DFT results

[BEEF-vdW (Quantum ESPRESSO, free layers: 2, k points: 12, layers: 4)] O adlayer on a monolayer Ni film on Cu(111) under an imposed strain of -1%: Ead of O at 1/4 ML coverage = -2.33 eV